Simulation summary

Within SCAN+rVV10, a 2D sheet of ordered Hf0.5Ti0.5Se1.75Te0.25 [Pm, monoclinic] (number of layers: 1) (remark: doubtful: it includes the strain energy of another functional's geometry) is found to have an E_f of -1.22 eV atom⁻¹. Within HSE, V substituting for Zn in spinel ZnGa2O4 [Fd-3m] (1 in 4) (remark: doubtful: it includes the strain energy of another functional's geometry) is found to have a substitution energy of -0.26 eV. Within r²SCAN, Nb3W2Mo2 [Fmmm, orthorhombic] is found to have a unit-cell edge length a of 3.206 Å, a b of 4.560 Å, a c-axis length of 31.81 Å, a theoretical density of 11.97 g/cm^3, a mean NN distance of 2.732 Å and an average bond length from Nb to its 8 closest atoms of 2.809 Å. A neutral nickel-on-zinc antisite in Ni2ZnAl2 [P4/mbm, tetragonal] (supercell of 30 atoms) was studied in LAK, where its electronic DOS in a window of about ±0.4 eV centered on the Fermi energy equals 0.318 states/eV per atom. A (100) slab of MgHfZn [P4/nmm, tetragonal] (8.0 Å slab) was studied in BEEF-vdW, where its calculated band gap equals 0.00 eV. Au substituting for In in InSb [P3m1] (1 in 18) was studied in mBEEF (remark: doubtful: it includes the strain energy of another functional's geometry), where its substitution energy equals 0.70 eV. Within HSE, a neutral vacancy on the oxygen sublattice (2-fold site) in magnesium pyrovanadate [C2/m, monoclinic] (supercell of 33 atoms) is found to have a calculated largest eigenvalue gap in the neighborhood of the Fermi level of 2.927 eV, a calculated ε(lowest unoccupied) − ε(highest occupied) of 2.927 eV, a total magnetization of the cell of 2 μ_B and a maximum site-projected spin moment of 0.745 μ_B. ScTa2Ru [Immm, orthorhombic] was studied in LDA (remark: doubtful: it includes the strain energy of another functional's geometry), where its E_f equals -0.23 eV atom⁻¹. CaCo4Sn6 [I-42m] was studied in GGA-PBEsol, where its V/N equals 18.5 Å^3/atom. CsTl2H3F6 [C2/m, monoclinic] was studied in HSE, where its effective mass of electrons equals 0.93 m_e. Oxygen-site nitrogen (site 2 of 3) in La2WO6 [P2_1/c, monoclinic] (1 in every 24 substituted) was studied in HSE, where its unit-cell edge length a equals 5.633 Å, its b equals 6.172 Å, its c-axis length equals 9.375 Å, its avg. dopant–NN distance equals 1.997 Å and its change in average atomic volume equals -0.268 %. MnCr2Co6Ge3 [C2/m] was studied in r²SCAN, where its total magnetic moment per atom equals 1.08 Bohr magnetons per atom. Within r²SCAN, aluminum-site mercury (site 1 of 5) in titanium trialuminide [I4/mmm, tetragonal] (dopant: Hg, 4.17%) is found to have a unit-cell edge length a of 3.862 Å, a c-axis length of 33.82 Å, an average distance from the dopant site to its 12 nearest neighbors of 2.818 Å and a change in average atomic volume of 1.078 %. A neutral vacancy on the nickel sublattice (5-fold site) in Ni5Si3 [P6_3/mcm, hexagonal] (supercell of 32 atoms, under nickel-rich conditions) was studied in GGA-PBEsol, where its energy of formation equals 1.18 eV. VWCr2 [Fm-3m, cubic] was studied in r²SCAN, where its electronic DOS in a window of about ±0.2 eV centered on the Fermi energy equals 0.544 states/eV per atom and its avg. Fermi velocity vF equals 5.171 10⁵ m/s. Within GGA-PBEsol, a (110) slab of ZrIrPdAl [F-43m, cubic] (6.7 Å slab) is found to have a surface energy of 1.67 J m⁻². A (100) slab of LuCuAs2 [P4/nmm, tetragonal] (9.5 Å slab) was studied in rev-vdW-DF2, where its calculated band gap equals 0.00 eV. A (100) slab of BaAl2Te4 [P4/nbm, tetragonal] (16.9 Å slab) was studied in BEEF-vdW, where its calculated minimum vertical band gap equals 1.876 eV. Within r²SCAN, oxygen-site hydrogen (site 2 of 2) in BaSn2O3 [C2/c, monoclinic] (1 in every 18 substituted) is found to have a calculated largest eigenvalue gap in the neighborhood of the Fermi level of 1.014 eV and a calculated ε(lowest unoccupied) − ε(highest occupied) of 0.000 eV. Within r²SCAN, a (11-20) slab of La2YSc [R3m, rhombohedral] (3.5 Å slab) is found to have an electronic DOS in a window of about ±0.2 eV centered on the Fermi energy of 2.205 states/eV per atom. Ga3B15P16O2 [Cm, monoclinic] (dopant pair: middle) was studied in GFN1-xTB (tight binding), where its electronic DOS in a window of about ±0.4 eV centered on the Fermi energy equals 0.078 states/eV per atom. Within SevenNet-0 (machine-learned potential), a (110) slab of Y2RuNi [P4/mmm, tetragonal] (11.9 Å slab) is found to have a surface energy of 1.09 J m⁻². Within optB88-vdW, Ba12Al2Zn [I4/m, tetragonal] is found to have an electronic DOS in a window of about ±0.4 eV centered on the Fermi energy of 0.965 states/eV per atom. A (001) slab of ScPd4As2 [P4_2/mnm, tetragonal] (6.0 Å slab) was studied in HSE, where its electron work function equals 4.38 eV. Within HSE, a (10-10) slab of Ti6Pb2O [P-3m1, trigonal] (20.6 Å slab) (remark: doubtful: it includes the strain energy of another functional's geometry) is found to have a surface energy of 1.39 J m⁻². Indium-site silver in Y3Rh3In2 [P6_3/mcm, hexagonal] (1 in every 8 substituted) was studied in r²SCAN, where its substitution energy equals 0.88 eV. Within HSE, W substituting for V (site 1 of 2) in TaNbV2O6 [R3] (1 in 8) is found to have an electronic DOS in a window of about ±0.4 eV centered on the Fermi energy of 0.035 states/eV per atom, a spin polarization near EF of -52.43 %, a total magnetization of the cell of 15 μ_B and a maximum site-projected spin moment of 2.269 μ_B. Within HSE06+D3, a 2D sheet of ordered SnS0.5Se1.5 [Pmn2_1, orthorhombic] (2L) (remark: doubtful) is found to have an electron affinity of 5.02 eV. A (10-10) slab of Pt5Ni [P-62m, hexagonal] (16.3 Å slab) was studied in GGA-PBEsol, where its total magnetic moment per atom equals 0.22 Bohr magnetons per atom. Within r²SCAN, a neutral vacancy on the platinum sublattice (site 3 of 3) in Y2Pt4NiAl3 [P-4m2, tetragonal] (supercell of 30 atoms) is found to have an electronic DOS in a window of about ±0.4 eV centered on the Fermi energy of 0.487 states/eV per atom. Within HSE, a neutral tin-on-germanium antisite (site 1 of 3) in Si6Ge5Sn [P-4m2, tetragonal] (24-atom cell, chemical potentials of the pure elements) (remark: doubtful: it includes the strain energy of another functional's geometry) is found to have an energy of formation of 0.47 eV. KGaTe2 [I-42d] was studied in HSE, where its V/N equals 36.9 Å^3/atom.